| crystal | symmetry | case | method | theoretical E_g (direct) [eV] |
|---|---|---|---|---|
| AlCl3 | P2_1/c, No. 14 | 8 GPa | GW (G0W0@r²SCAN) | 6.755 |